Calculated properties

LaNiBN (space group P4/nmm), (001) surface, 7.4 Å film
functional: r2SCAN
average DOS within approximately ±0.2 eV of the Fermi level: 0.557 states/eV per atom

1T-HfSe2, two-dimensional structure, layer number N = 1
functional: PET-OMat-S+D3(BJ) (machine-learned potential)
enthalpy of formation: -1.24 eV/atom

SnMgN2 (space group P3m1)
functional: SCAN
mean atomic volume: 14.0 Å³ per atom

Al4Ni3(110) (space group C2/m), thickness t = 7.2 Å
functional: PBE
average DOS within approximately ±0.2 eV of the Fermi level: 0.486 states/eV per atom

beta-Si3N4(0001), thickness t = 5.9 Å
functional: PBE
average distance from each atom to its closest neighbor: 1.669 Å
slab thickness d between the centres of the outermost atoms: 4.850 Å
minimum interatomic distance: 1.616 Å

MoWP2Cl2 (space group P3m1)
functional: PBE
calculated widest band gap in the vicinity of the Fermi level: 0.489 eV
calculated energy of the lowest unoccupied state relative to the highest occupied state: 0.489 eV

LuY3O3S3 (space group Pm)
functional: PBEsol
enthalpy of formation: -2.84 eV/atom

Al2GaP2As (space group P3m1)
functional: HSE06@PBE
calculated widest band gap in the vicinity of the Fermi level: 2.064 eV
calculated energy of the lowest unoccupied state relative to the highest occupied state: 2.064 eV